Computed values

Q: What does rSCAN give for Al2BP3 (P3m1)?
A: The calculated electronic band gap is 1.35 eV.

Q: What does rVV10 give for CdPb3SSe3 (No. 44) (ε_biax = +1% in the (001) plane, all other strains zero) (remark: without LO-TO splitting)?
A: The highest Γ-point phonon frequency is 203 cm-1.